Calculated properties

PtTe (platinum telluride) (R-3m), calcium-for-platinum substitution (CaPt), Ca doping level: 12.5% by r2SCAN+SOC -> density of states N(E) averaged over approximately EF ± 0.4 eV 0.478 states/eV per atom
Zr6Si2O15F (Cm), two widely spaced dopants by HSE06 (remark: doubtful: the cells may differ in a second way, such as a distortion that only some of them made, so their differences needn't come from the stated change) -> theoretical maximum gap around the Fermi energy 4.220 eV, theoretical gap between the highest occupied and lowest unoccupied levels 1.034 eV